DFT results

Task: estimate the HSEsol result for a two-dimensional (2D) nanosheet of VOCl.
Answer: largest spin moment on one atom 1.856 μB